According to HSE06 hybrid DFT, F_O-Ba_Hf in monoclinic HfO2 in P21/c, #14 (charge 0, spin 1/2, on the O site with 3 Hf at a mean 2.08 Å, about C1 symmetry, nucleus: O with 3 Hf at 2.00 to 2.88 Å, 1 O at 2.04 Å and 1 Ba at 2.45 Å, 2.04 Å from the atom with the most spin) (remark: this charge is never the stable one) has a ¹⁷O principal hyperfine coupling constant (smallest in magnitude) of 5.16 MHz, a ¹⁷O HFC principal value Aii (second largest in magnitude) of 6.81 MHz, an oxygen-17 hyperfine interaction tensor eigenvalue farthest from zero of -213 MHz and a core-polarization contribution to the ¹⁷O isotropic hyperfine coupling constant of 62.6 MHz.